Calculated properties

At the hybrid DFT (HSE06) level, Re on Si's site in 4H-SiC in P63mc (4H polytype, charge +1, spin 1, on the quasi-cubic site of Si, about C3v symmetry, nucleus: Si with 4 C at 1.87 to 1.91 Å, 3.09 Å from the atom with the most spin, mean of 3 alike) (remark: the isotropic part lacks core polarization) shows a ²⁹Si principal hyperfine coupling constant (smallest in magnitude) of -25.2 MHz, a ²⁹Si hyperfine parameter A_2 (principal values ordered by magnitude) of -25.7 MHz and a largest-magnitude principal component of A(²⁹Si) of -32.3 MHz.